{"formula": "VAlB4", "sg": "P6/mmm", "xc": "r²SCAN", "magnetic moment per atom [μ_B/atom]": 0.0}
{"formula": "BaCu2Si2", "sg": "I4/mmm", "xc": "r²SCAN", "magnetic moment per atom [μ_B/atom]": 0.0}